Calculated properties

Ca2AgSi, slab cut parallel to the (010) plane, roughly 8 angstroms thick, using the ordered phase's crystallographic axes by PBE+rVV10L -> workfunction 3.05 eV
6H-zinc(II) sulfide, Va_S^{0} (site 1 of 3), 36 atoms/cell by PBE -> average nearest-neighbor outward relaxation at the defect site -0.169 Å, maximum atomic displacement in the host lattice 0.757 Å
InAlS3 in P63/mmc, neutral In vacancy, 30-atom cell, from the pure elements by PBE (remark: doubtful: it includes the strain energy of another functional's geometry) -> formation energy 4.49 eV
Hf3CN2 in P-3m1 by BLYP -> electronic DOS in a window of about ±0.4 eV centered on the Fermi energy 0.257 states/eV per atom
ordered Sn0.5Si0.5O2 in I4_1/amd, (110) slab, d_slab = 11.6 Å by PBEsol (remark: doubtful: it includes the strain energy of another functional's geometry) -> surface energy 1.18 J m⁻²
copper, (111) slab, d_slab = 4.2 Å by PW91 -> electronic DOS in a window of about ±0.2 eV centered on the Fermi energy 0.345 states/eV per atom
ordered Mg0.4Zn0.6Te in R3m, (010) slab, d_slab = 4.4 Å by PBE+D3 -> ionisation energy 5.65 eV
GaAl4As2P3 in P1 by SevenNet-l3i5+D3(BJ) (machine-learned potential) -> V/N 21.1 Å³/atom
IrNiSi2, (010) film, about 12 Å thick (on the ordered crystal's own axes), with Pd for the outermost Ir by PBE -> average nearest-neighbor distance 2.348 Å, thickness between the outermost atoms 10.78 Å, nearest-neighbor distance between a substituted site and the rest of the film 2.394 Å
ordered Ge0.125Si0.875 in P-43m, Va_Si^{0} (next to 4 Si), Ge-rich case, periodic cell with 32 atoms by PET-OMAD-S (machine-learned potential) -> formation energy 3.10 eV
PdPtSTe in R3m, sheet, 3 layers by MS2 -> electronic DOS in a window of about ±0.2 eV centered on the Fermi energy 0.529 states/eV per atom
NiCoPtAl3 in P4mm, (110) slab, d_slab = 6.1 Å by PET-OMat-S (machine-learned potential) -> surface energy 1.60 J m⁻²